compound  space group  functional  remark  formation energy [eV/atom]
rhombohedral Ba-Ag-Cu compound Ba2AgCu2  R-3m  r2SCAN  -  -0.03
Fr2K2OBr2  I4/mmm  LDA  -  -1.70
monoclinic Pd-Cd-In compound Pd10CdIn  C2/m  PET-OMAD-S (machine-learned potential)  -  -0.25
C5Sn3  R3m  AM05  -  1.38
TiMnRhSi  F-43m  optB88-vdW  -  -0.71
orthorhombic Hf3TiZr4N2 (hafnium titanium zirconium nitride)  Fmmm  r2SCAN  -  -0.77
orthorhombic HfMo3C4 (hafnium molybdenum carbide)  Cmmm  PBEsol  -  -0.21
rhombohedral Ca-Ag-Au compound CaAg2Au3  R3m  PET-OMAD-S (machine-learned potential)  -  -0.36
orthorhombic WMoN (tungsten molybdenum nitride)  Imma  PBEsol  -  -0.34
trigonal Rh3Zn2Sb (rhodium zinc antimonide)  P-3m1  RPA@r²SCAN  -  -0.51
orthorhombic Ti-Nb-Al compound Ti2NbAl9  Fmmm  rev-vdW-DF2  doubtful: it includes the strain energy of another functional's geometry  -0.41
Ir7Sn  Fm-3m  HSE06  -  -0.02
rhombohedral K7TaO6 (potassium tantalum oxide)  R3  MACE-MPA-0+D3(BJ) (machine-learned potential)  -  -1.84
Y2PdCd  P4/mmm  r2SCAN  -  -0.66
monoclinic AsNa2S4Sc  P2/m  LDA  -  -1.28
rhombohedral Zr-Nb-Al-Ga compound ZrNbAlGa3  R3m  r2SCAN  -  -0.43